DFT results

| Compound | Symmetry | Case | Method | Remark | Result | observed |
|---|---|---|---|---|---|---|
| 1T-FeCl2 | - | - | PW91 | - | electronic density of states near the Fermi level (within about 0.2 eV) 0.764 states/eV per atom; average electron speed at the Fermi level 1.597 10⁵ m/s; spin polarisation in the vicinity of the Fermi level -100 %; maximum local spin moment 3.530 μ_B | FeCl2 (R-3m): ordered moment 4.2 μB (for Fe, 4.2 K) |
| ordered Sn0.5Ge0.25Si0.25 | P3m1, #156 | substitutional Bi impurity at the Sn site (next to 4 Ge), 1 in 16 | r²SCAN+SOC | - | electronic density of states near the Fermi level (within about 0.4 eV) 0.171 states/eV per atom | - |
| monoclinic GaAlO3 | C2/m | (110) surface, 5.8 Å film | GGA-PBEsol | - | ionization energy 7.12 eV | - |
| TaCu | R-3m | - | WC | - | electronic density of states near the Fermi level (within about 0.2 eV) 0.764 states/eV per atom; average electron speed at the Fermi level 5.256 10⁵ m/s | - |
| ZrTi2S6 | P-3m1 | - | rev-vdW-DF2 | - | computed ε(lowest unoccupied) − ε(highest occupied) 0.043 eV | - |
| HfZrSi2O8 | I-4m2, #119 | - | PBE0@PBE | - | computed band gap Eg 7.72 eV | - |
| rhombohedral perovskite BiAlO3 | - | - | GGA-PBEsol | - | average volume per atom 11.0 A^3/atom | - |
| Ga2Al2SbAs3 | Fmm2, #42 | - | PBEsol+D3(BJ) | doubtful: it includes the strain energy of another functional's geometry | ΔH_mix relative to GaAlAs2 (P-4m2) and GaAlSb2 (P-4m2) 15.48 meV per atom | - |
| Cd4Te3Se | P-43m | neutral Cd interstitial, 32-atom cell | r²SCAN | doubtful | net magnetic moment of the simulation cell (spin only) 0.250 μ_B; maximum local spin moment 0.069 μ_B | - |
| rutile-type RhO2 | - | neutral native O interstitial, 24-atom cell | GGA-PBEsol | - | electronic density of states near the Fermi level (within about 0.4 eV) 0.546 states/eV per atom | - |
| CoNiSi4 | R-3m | neutral Co vacancy, 24-atom cell | LDA | - | electronic density of states near the Fermi level (within about 0.4 eV) 0.245 states/eV per atom | - |
| awaruite (FeNi3) | - | (111)-oriented surface, 6.0 Å film | GGA-PBEsol | - | net magnetization 1.24 Bohr magnetons per atom | - |